With DFT (PBEsol), we obtain for hexagonal Ca2NCl(11-20) in P6_3/mmc, #194 (5.4 Å thick film) a calculated electronic band gap of 0.84 eV.

Calculations on AgCuGa2Se4 in Amm2 with hybrid DFT (HSE06) yield a calculated electronic band gap of 0.87 eV.

Calculations on monoclinic SnAuAgBaSe4 in C2, #5 with hybrid DFT (HSE06) yield a calculated electronic band gap of 1.28 eV.

Calculations on La2Sc2N2O3 in Cm with mBEEF yield a calculated electronic band gap of 2.06 eV.

Calculations on orthorhombic Ta-Ru-Ni compound Ta5Ru6Ni(0 0 1) in Immm, #71 (12.8 Å thick film) with hybrid DFT (HSE06) yield a calculated electronic band gap of 0.00 eV.

Calculations on tetragonal AlZrTe (aluminum zirconium telluride) in P4/nmm, #129 with r²SCAN+rVV10 yield a calculated electronic band gap of 0.00 eV.

Calculations on a sheet of monoclinic PoHgSe2 in C2/m, #12 (layer count 4) with r²SCAN+D3(BJ) yield a calculated electronic band gap of 0.72 eV.

Calculations on tetragonal Fe-Pt-Au compound Fe2PtAu(1 1 0) in P4/mmm, #123 (7.6 Å thick film) with DFT (r2SCAN) yield a calculated electronic band gap of 0.00 eV.

With hybrid DFT (HSE06), we obtain for a (0001) film of Mg-Pd-Zn compound Mg4PdZn2 (slab thickness of about 7 Å, indexed in the ordered cell, Mg atoms nearest the surface replaced with Cd) a calculated electronic band gap of 0.00 eV.

With DFT (PBEsol), we obtain for a (110) film of Zr-Ni-Ga compound ZrNi2Ga (~8 Å thick, outermost Ga replaced by In) a calculated electronic band gap of 0.00 eV.

Calculations on cubic Al12Si (aluminum silicide) in Im-3, #204 with DFT-LDA yield a calculated electronic band gap of 0.00 eV.

With hybrid DFT (HSE06), we obtain for the (11-20) surface of GaAl4N2As3 in R3m (7.3 Å film) (remark: doubtful: the cells may differ in a second way, such as a distortion that only some of them made, so their differences needn't come from the stated change) a calculated electronic band gap of 2.10 eV.